With DFT (r2SCAN), we obtain for the Zr-Cu-Ga compound ZrCuGa2 in P4/nmm, no. 129 a V/N of 16.5 Å^3/atom.